DFT results

C9H16O5S (space group P21); r2SCAN+rVV10; energy above hull 184 meV/atom; cohesive energy 4.40 eV/atom; density 1.53 g/cm³